aluminium antimonide, +1.5% uniaxial strain along [110] by PBE+D3 => calculated VBM–CBM gap 1.13 eV; vs experiment: unstrained AlSb (zincblende, F-43m): band gap 1.6 eV (0 K)
rocksalt silver monobromide (space group Fm-3m, no. 225) by GFN1-xTB (tight binding) => electron effective mass 0.60 m₀; vs experiment: electron mass 0.29 m_e (weighted average over directions)
LaAgAl2 (space group P4/nmm) by DFT-PBEsol => heat of formation -0.23 eV/atom
TiSiC2 (space group P3m1) by MACE-MPA-0 (machine-learned potential) => lowest optical phonon frequency at Γ (imaginary shown as negative) 188.5 cm-1